{"compound": "CsLuC₂O₆", "space_group": "R3̄m", "method": "HSE06", "theoretical band gap Eg [eV]": 5.93}